Simulation summary

alpha-Si3N4, Hf-for-Si substitution, on the 6c site with 4 N neighbours at a mean 1.74 Å
functional: r2SCAN
Bader charge of the Hf atom (defect charge 0): 2.42 e
Bader charge of the Hf atom (defect charge -1): 2.14 e
Bader charge of the Hf atom (defect charge -2): 2.18 e
Bader charge of the Hf atom (defect charge -3): 1.91 e
Bader charge of the Hf atom (defect charge -4): 2.10 e

HfF4(100) plus one HfF4 unit, added Hf atom (originally bonded to 6 F) carrying 3 hfac (the surface has 3 F fewer), 1.52 nm² cell
functional: r²SCAN+rVV10
remark: a state may be metastable; crowded by its periodic images
Bader charge of the Hf atom: 2.90 e
total Bader charge of the ligands: -2.03 e
outward displacement of the Hf atom: 0.17 Å
length of the Hf atom's shortest bond to the surface: 2.06 Å
number of the Hf atom's remaining bonds to the surface: 4

chlorinated (-111)-oriented slab of monoclinic HfO2 with 9.2 × 10¹⁴ chlorine atoms per cm², top Hf atom (originally bonded to 4 O and 3 Cl) carrying 1 TMEDA (TMEDA = tetramethylethylenediamine), 1.31 nm² cell
functional: r²SCAN+rVV10
remark: includes the strain of a crowded layer
Bader charge of the Hf atom: 2.48 e
total Bader charge of the ligands: 0.18 e
outward displacement of the Hf atom: 4.80 Å
length of the Hf atom's shortest bond to the surface: 2.50 Å
number of the Hf atom's remaining bonds to the surface: 1

HfF4(100) facet, top Hf atom (originally bonded to 6 F) carrying 1 TMEDA (TMEDA = tetramethylethylenediamine), 1.52 nm² cell
functional: r²SCAN+rVV10
Bader charge of the Hf atom: 2.87 e
total Bader charge of the ligands: 0.31 e
outward displacement of the Hf atom: 0.14 Å
length of the Hf atom's shortest bond to the surface: 2.04 Å
number of the Hf atom's remaining bonds to the surface: 6

fluorinated monoclinic HfO2(-111) surface at a F coverage of 18.3 nm⁻², top Hf atom (originally bonded to already come out onto the surface, 6.3 Å from its site, and has 6 F) carrying 3 OCH3 (the surface has 3 F fewer), in a rebuilt form of the surface, 1.31 nm² cell
functional: r²SCAN+rVV10
remark: includes a rearrangement of the surface; the surface has many rebuilt forms, and lower ones may exist; the surface is metastable, as it has a lower form
Bader charge of the Hf atom: 2.75 e
total Bader charge of the ligands: -1.80 e
outward displacement of the Hf atom: -1.30 Å
length of the Hf atom's shortest bond to the surface: 2.15 Å
number of the Hf atom's remaining bonds to the surface: 2

HfOF2 in the amorphous phase, top Hf atom (originally bonded to 6 F) carrying 2 hfac (the surface has 2 F fewer), 1.39 nm² cell
functional: r²SCAN+rVV10
remark: a state may be metastable; crowded by its periodic images; one site of one small amorphous model
Bader charge of the Hf atom: 2.89 e
total Bader charge of the ligands: -1.35 e
outward displacement of the Hf atom: 0.45 Å
length of the Hf atom's shortest bond to the surface: 2.07 Å
number of the Hf atom's remaining bonds to the surface: 4

zircon (ZrSiO4), Hf-for-Zr substitution
functional: r2SCAN
Bader charge of the Hf atom (defect charge 0): 2.81 e

m-ZrO2, Hf-for-Zr substitution
functional: r2SCAN
Bader charge of the Hf atom (defect charge 0): 2.73 e

rutile MgF2 in P42/mnm, Hf on Mg's site
functional: r2SCAN
Bader charge of the Hf atom (defect charge +2): 2.94 e
Bader charge of the Hf atom (defect charge +1): 2.35 e
Bader charge of the Hf atom (defect charge 0): 1.78 e
Bader charge of the Hf atom (defect charge -1): 1.05 e

2H-MoSe2 in P6_3/mmc, Hf-for-Mo substitution
functional: r²SCAN+rVV10
remark: this charge state isn't settled
Bader charge of the Hf atom (defect charge 0): 1.84 e

rhombohedral ZnInGaO4 in R3m, Hf-for-Ga substitution
functional: r2SCAN
Bader charge of the Hf atom (defect charge +1): 2.64 e

orthorhombic Ta3N5 in Cmcm, Hf-for-Ta substitution, on the 4c site with 6 N neighbours at a mean 2.08 Å
functional: r2SCAN
Bader charge of the Hf atom (defect charge +3): 2.41 e
Bader charge of the Hf atom (defect charge -1): 2.49 e